O-for-N substitution at the (11-20) 180° domain wall of wurtzite-structure AlN (armchair-type inversion boundary, defect charge +1, wall area per defect 107 Å²) was studied in HSE06 on r²SCAN+rVV10 geometries (remark: not checked against measurements; uncorrected for its images' field, which can attract the wall), where its defect–domain-wall binding energy (positive = attractive) equals 0.114 eV and its energy difference between the two domains (absolute value) equals 0.000 eV.

Within r²SCAN on r²SCAN+rVV10 geometries, polar orthorhombic Pca2₁ Hf0.5Zr0.5O2 with an O vacancy at the 180° domain wall on (110) (with the tetragonal pattern reversed and the polar layers in register, cations ordered in planes that alternate along c, charge 0, defect at (0.25, 0.25, 0.25) of the non-polar parent's cell, 4-fold O site, one defect per 74 Å² of wall) (remark: not checked against measurements) is found to have a defect–domain-wall binding energy (positive = attractive) of 0.037 eV and an energy difference between the two domains (absolute value) of 0.028 eV.

Within r²SCAN on r²SCAN+rVV10 geometries, Zr in place of Ti at the 180° domain wall on (100) in tetragonal BaTiO3 (with a and b clamped to SrTiO3, charge 0, defect at (0.5, 0.5, 0.5) of the non-polar parent's cell, one defect per 65 Å² of wall) (remark: not checked against measurements) is found to have a defect–domain-wall binding energy (positive = attractive) of 0.027 eV and an energy difference between the two domains (absolute value) of 0.000 eV.

substitutional Nb on the Ta site at the 180° (11-20) domain wall of LiTaO3 (R3c) (on the Y wall with the defect in charge state 0 at (0.5, 0.5, 0.5) of the paraelectric parent's rhombohedral cell, one defect every 81 Å² of wall) was studied in LDA on r²SCAN+rVV10 geometries (remark: not checked against measurements), where its defect–domain-wall binding energy (positive = attractive) equals -0.004 eV and its energy difference between the two domains (absolute value) equals 0.001 eV.

a vacancy of Al at the 180° domain wall on (21-30) in wurtzite AlN (an IDB* with a kink every 2½ cells, whose step moves those kinks, charge -3, one defect per 82 Å² of wall) was studied in r²SCAN+rVV10 (remark: not checked against measurements; uncorrected for its images' field, which can attract the wall), where its defect–domain-wall binding energy (positive = attractive) equals 0.611 eV and its energy difference between the two domains (absolute value) equals 0.000 eV.

Within r²SCAN+rVV10, B-for-Al substitution at the (21-30) 180° domain wall of wurtzite-structure AlN (IDB* inversion boundary, one kink per 2½ unit cells, kink-migration step, biaxial strain of +4% ⊥ P, defect charge q = 0, one defect per 83 Å² of boundary) (remark: not checked against measurements) is found to have a defect–domain-wall binding energy (positive = attractive) of 0.208 eV and an energy difference between the two domains (absolute value) of 0.000 eV.

Within PBEsol on r²SCAN+rVV10 geometries, polar orthorhombic Pca2₁ HfO2 with an O vacancy at the 180° domain wall on (110) (with the tetragonal pattern reversed and the polar layers in register, charge +2, defect at (0.25, 0.75, 0.25) of the non-polar parent's cell, 3-fold O site, one defect per 73 Å² of wall) (remark: not checked against measurements; uncorrected for its images' field, which can attract the wall) is found to have a defect–domain-wall binding energy (positive = attractive) of 0.865 eV and an energy difference between the two domains (absolute value) of 0.000 eV.

the magnesium–hafnium pair on the aluminum sublattice at the 180-degree (21-30) domain wall in wurtzite-type AlN (array of kinks spaced 2.5 cells apart on an IDB*, wall moves as the kinks move, defect of charge 0 with its members at (0.333, 0.667, 0) and (-0.333, 0.333, -0.5) of the non-polar parent cell, wall area 82 Å²/defect) was studied in HSE06 on r²SCAN+rVV10 geometries (remark: not checked against measurements), where its defect–domain-wall binding energy (positive = attractive) equals 0.050 eV and its energy difference between the two domains (absolute value) equals 0.080 eV.

Within PBEsol on r²SCAN+rVV10 geometries, Cr-for-Al substitution at the (21-30) 180° domain wall of wurtzite-structure AlN (kinked IDB*, kink spacing 2½ cells, migrating by kink motion, charge state 0, one defect per 82 Å² of wall) (remark: not checked against measurements) is found to have a defect–domain-wall binding energy (positive = attractive) of 0.229 eV and an energy difference between the two domains (absolute value) of 0.000 eV.

Within r²SCAN on r²SCAN+rVV10 geometries, Ta-for-Ga substitution at the (10-10) 180° domain wall of wurtzite-structure GaN (IDB*-type inversion domain wall (zigzag), defect in the +2 charge state, areal defect density 1/99 Å⁻²) (remark: not checked against measurements; uncorrected for its images' field, which can attract the wall) is found to have a defect–domain-wall binding energy (positive = attractive) of 0.202 eV and an energy difference between the two domains (absolute value) of 0.000 eV.

Within r²SCAN+rVV10, an Gd_Hf–V_O pair at the 180° domain wall lying in the (010) plane of the polar o-phase (Pca2₁) of Hf0.5Zr0.5O2 (with the tetragonal pattern reversed and the polar layers in register, which is locally Pbca, cations ordered in planes that alternate along c, charge +1, defect at (0, 0, 0) and (0.25, -0.25, -0.25) of the non-polar parent's cell, 3-fold O site, one defect per 53 Å² of wall) (remark: not checked against measurements; the defect partly reverses its neighbours; the defect changes its form as the wall passes; a layer can be half reversed, so the wall's places are only nominal; the defect's form is only metastable; uncorrected for its images' field, which can attract the wall) is found to have a defect–domain-wall binding energy (positive = attractive) of -0.057 eV.

Within r²SCAN+rVV10, La(Hf) substitutional point defect at the 180° domain wall with (010) wall plane in FE orthorhombic Pca2_1 Hf0.5Zr0.5O2 (with the tetragonal pattern kept and the polar layers in register, cations ordered in planes that alternate along c, at +1% biaxial strain across the polar axis, charge -1, defect at (0, 0, 0) of the non-polar parent's cell, one defect per 53 Å² of wall) (remark: not checked against measurements; uncorrected for its images' field, which can attract the wall) is found to have a defect–domain-wall binding energy (positive = attractive) of 0.165 eV and an energy difference between the two domains (absolute value) of 0.000 eV.

Mg in place of Hf at the 180° domain wall on (010) in polar orthorhombic (Pca21) Hf0.5Zr0.5O2 (with the tetragonal pattern reversed and the polar layers in register, which is locally Pbca, cations ordered in planes that alternate along c, charge -2, defect at (0, 0, 0) of the non-polar parent's cell, one defect per 53 Å² of wall) was studied in LDA on r²SCAN+rVV10 geometries (remark: not checked against measurements; uncorrected for its images' field, which can attract the wall), where its defect–domain-wall binding energy (positive = attractive) equals 0.035 eV and its energy difference between the two domains (absolute value) equals 0.001 eV.

a proton bound to O at the 180° domain wall on (100) in tetragonal BaTiO3 (a and b locked to those of SrTiO3, defect with q = +1 at (0, 0.5, 0.5) (non-polar parent cell, fractional), A_wall = 65 Å² per defect) was studied in HSE06 on r²SCAN+rVV10 geometries (remark: not checked against measurements; uncorrected for its images' field, which can attract the wall), where its defect–domain-wall binding energy (positive = attractive) equals 0.013 eV and its energy difference between the two domains (absolute value) equals 0.000 eV.

Within r²SCAN+rVV10, S-for-O substitution at the (21-30) 180° domain wall of wurtzite-structure ZnO (kinked IDB*, kink spacing 2½ cells, migrating by kink motion, charge state 0, one defect per 89 Å² of wall) (remark: not checked against measurements) is found to have a defect–domain-wall binding energy (positive = attractive) of 0.017 eV and an energy difference between the two domains (absolute value) of 0.000 eV.

Within PBEsol on r²SCAN+rVV10 geometries, Hf-for-Al substitution at the (10-10) 180° domain wall of wurtzite-structure AlN (IDB*-type inversion domain wall (zigzag), defect in the +1 charge state, areal defect density 1/185 Å⁻²) (remark: not checked against measurements; uncorrected for its images' field, which can attract the wall) is found to have a defect–domain-wall binding energy (positive = attractive) of 0.031 eV and an energy difference between the two domains (absolute value) of 0.000 eV.

Ta in place of Li at the 180° domain wall on (11-20) in R3c LiTaO3 (the Y wall, charge +4, defect at (0.25, 0.25, 0.25) of the non-polar parent's rhombohedral cell, one defect per 81 Å² of wall) was studied in r²SCAN on r²SCAN+rVV10 geometries (remark: not checked against measurements; the periodic cell distorts the wall's potential step; uncorrected for its images' field, which can attract the wall), where its defect–domain-wall binding energy (positive = attractive) equals 0.041 eV and its energy difference between the two domains (absolute value) equals 0.000 eV.

Within PBEsol on r²SCAN+rVV10 geometries, Mg-for-Al substitution at the (11-20) 180° domain wall of wurtzite-structure AlN (armchair-type inversion boundary, defect charge -1, wall area per defect 107 Å²) (remark: not checked against measurements; uncorrected for its images' field, which can attract the wall) is found to have a defect–domain-wall binding energy (positive = attractive) of 0.015 eV and an energy difference between the two domains (absolute value) of 0.000 eV.

C-for-N substitution at the (10-10) 180° domain wall of wurtzite-structure AlN (zigzag wall with the IDB* structure, biaxial strain ⊥ c = +4%, q = -1, wall area 94 Å²/defect) was studied in PBEsol on r²SCAN+rVV10 geometries (remark: not checked against measurements; uncorrected for its images' field, which can attract the wall), where its defect–domain-wall binding energy (positive = attractive) equals 0.054 eV and its energy difference between the two domains (absolute value) equals 0.000 eV.

Fe in place of Ti paired with a vacancy of O at the 180° domain wall on (100) in tetragonal PbTiO3 (with a and b clamped to SrTiO3, charge +1, defect at (0.5, 0.5, 0.5) and (0, 0.5, 0.5) of the non-polar parent's cell, one defect per 65 Å² of wall) was studied in PBEsol on r²SCAN+rVV10 geometries (remark: not checked against measurements; uncorrected for its images' field, which can attract the wall), where its defect–domain-wall binding energy (positive = attractive) equals 0.303 eV and its energy difference between the two domains (absolute value) equals 0.001 eV.

Within PBEsol on r²SCAN+rVV10 geometries, Lu in place of Al at the 180° domain wall on (11-20) in wurtzite AlN (the armchair inversion boundary, charge 0, one defect per 107 Å² of wall) (remark: not checked against measurements) is found to have a defect–domain-wall binding energy (positive = attractive) of 0.020 eV and an energy difference between the two domains (absolute value) of 0.000 eV.

Si in place of Hf at the 180° domain wall on (010) in polar orthorhombic (Pca21) Hf0.5Zr0.5O2 (with the tetragonal pattern kept and the polar layers in register, cations ordered in planes that alternate along c, charge 0, defect at (0, 0, 0) of the non-polar parent's cell, one defect per 53 Å² of wall) was studied in PBEsol on r²SCAN+rVV10 geometries (remark: not checked against measurements; the defect partly reverses its neighbours), where its defect–domain-wall binding energy (positive = attractive) equals 0.927 eV and its energy difference between the two domains (absolute value) equals 0.000 eV.

Within r²SCAN+rVV10, In-for-Ga substitution at the (21-30) 180° domain wall of wurtzite-structure GaN (kinked IDB*, kink spacing 2½ cells, migrating by kink motion, charge state 0, one defect per 87 Å² of wall) (remark: not checked against measurements) is found to have a defect–domain-wall binding energy (positive = attractive) of 0.018 eV and an energy difference between the two domains (absolute value) of 0.000 eV.

Ga-for-Al substitution at the (11-20) 180° domain wall of wurtzite-structure AlN (armchair-type inversion boundary, defect charge 0, wall area per defect 107 Å²) was studied in LDA on r²SCAN+rVV10 geometries (remark: not checked against measurements), where its defect–domain-wall binding energy (positive = attractive) equals 0.001 eV and its energy difference between the two domains (absolute value) equals 0.000 eV.